Computed values

ωB97M-V//PBE0-D3(BJ) gives the gas-phase reaction Nb(N(CH3)2)5 → Nb(CH3NCH2)(N(CH3)2)3 + HN(CH3)2 (remark: not checked against measurements) an enthalpy of reaction at 298 K of 73.8 kJ mol⁻¹. ωB97M-V//PBE0-D3(BJ) gives the gas-phase reaction Y(Me-amd)3 + H2O → Y(OH)(Me-amd)2 + HMe-amd (Me-amd: N,N'-dimethylacetamidinato) (remark: not checked against measurements) an enthalpy of reaction at 298 K of 16.3 kJ mol⁻¹, a reaction Gibbs energy, ΔrG, at T = 298 K and p = 1 bar of 7 kJ mol⁻¹, a reaction Gibbs energy, ΔrG, at T = 500 K and p = 1 bar of -2 kJ mol⁻¹ and a reaction Gibbs energy, ΔrG, at T = 700 K and p = 1 bar of -11 kJ mol⁻¹. r2SCAN+rVV10//PBE0-D3(BJ) gives the gas-phase reaction Al(CH3)2I → Al(CH3) + CH3I (remark: not checked against measurements) an enthalpy of reaction at 298 K of 336.5 kJ mol⁻¹. r2SCAN-D4//PBE0-D3(BJ) predicts that the gas-phase reaction NCCHO → NCCO + H (remark: not checked against measurements) has an enthalpy of reaction at 298 K of 353.9 kJ mol⁻¹.